DFT results

PPd2Sn in Pnma, (1 0 0) face, film 13.8 angstroms in thickness / r2SCAN / mean distance to the closest neighbouring atom: 2.464 angstrom / film thickness (nucleus to nucleus): 12.53 angstrom / separation of the closest pair of atoms: 2.351 angstrom
Ag3La4Pd in Pmm2, neutral Ag-on-La antisite (AgLa) (next to 3 Ag and 4 Pd), simulation box of 32 atoms / HSE06 / mean density of states in a window of roughly ±0.4 eV centred on EF: 0.749 states/eV per atom
Mo2Nb2O11 in R-3m, two-dimensional structure, number of layers: 2 / HSE06+D3 (remark: doubtful) / hole effective mass (harmonic mean over directions): 1.422 m_0
SrMnRhGe2 in I-4m2, (100) surface, 8.2 Å film / r2SCAN / magnetic moment per atom: 0.7 Bohr magnetons per atom
Sc4Ti2Zn7 in R3m / r2SCAN (remark: doubtful) / E_form: -0.2 eV per atom
VIrCoGa in F-43m / r2SCAN / mean density of states in a window of roughly ±0.4 eV centred on EF: 0.388 states/eV per atom / spin polarisation in the vicinity of the Fermi level: 77.08 % / maximum site-projected spin moment: 1.626 Bohr magnetons
AuNi2Sn2 in P3m1, (11-20) face, film 6.4 angstroms in thickness / HSE12+SOC (remark: doubtful: it includes the strain energy of another functional's geometry) / surface energy γ: 1.1 J m⁻²
Co2Sc2Si in C2/c, (1 0 0) face, film 12.7 angstroms in thickness / LDA / work function φ: 3.8 eV
Fe3Ir in Pmmn, (100) surface, 8.0 Å film / MS-PBEl (remark: doubtful) / work function φ: 5.0 eV
Ge2Ni5Ru2Si2 in P3m1, Cu replacing Ni (CuNi) (next to 1 Ge, 3 Ni, 6 Ru and 4 Si), 1 in every 15 substituted / r2SCAN / mean density of states in a window of roughly ±0.4 eV centred on EF: 0.502 states/eV per atom
ordered Zr0.5Ti0.5Se2 in P2/m, Rh replacing Ti (RhTi), 25% Rh-doped / r²SCAN+D3(BJ)-ATM / mean density of states in a window of roughly ±0.4 eV centred on EF: 0.256 states/eV per atom
CrFrSe2 in R-3m, (11-20) face, film 3.9 angstroms in thickness / PBEsol / maximum site-projected spin moment: 2.878 Bohr magnetons